How well do first-principles methods describe LiErF4 (I41/a)?

### Density
| source | value | notes |
|---|---|---|
| DFT-r2SCAN | 5.99 g/cm³ | calculated |
| expt. | 5.83 g/cm³ | scheelite |